LiCe₂TiO₆ (space group P2₁/c, No. 14) by r2SCAN+U → first-neighbor distance r(Ti–O) 1.95 Å, first-neighbor distance r(Li–O) 2.10 Å, first-neighbor distance r(Ce–O) 2.27 Å
chalcopyrite CdSnSb₂ by r2SCAN+rVV10 → formation energy from the elements -0.05 eV atom⁻¹
RuZn2 (space group I41/amd) by DFT-r2SCAN → position of the reflectivity dip 610 nm, reflectance R(λ_dip) 45 %
MgFeTiO₄ (space group P4₁22, No. 91) by r2SCAN+U → largest sphere-integrated spin magnetic moment 3.34 Bohr magnetons, E(best non-AM order) − E(best AM order) -0.9 meV per magnetic atom